Simulation summary

1. Cs2PdAuO4 (Amm2), neutral Cs interstitial, 32-atom cell, from the pure elements: HSE (remark: doubtful: it includes the strain energy of another functional's geometry) E_f -2.15 eV
2. tetragonal Mg8LaZn4 (I4/mmm), neutral Zn on the La site, 52-atom cell, μ_i = μ_i(pure element): r²SCAN (remark: doubtful) E_f 2.90 eV
3. trigonal CdZn3S2Te2 (P3m1), neutral vacancy on the Zn sublattice (next to 4 Te), 32-atom cell, μ_i = μ_i(pure element): LDA (remark: doubtful) E_f 1.71 eV
4. TiRu6Al5 (I4/mmm), neutral Al-on-Ru antisite (next to 6 Al and 2 Ti), 24-atom cell, from the pure elements: PET-MAD-S 1.6 (machine-learned potential) E_f 0.12 eV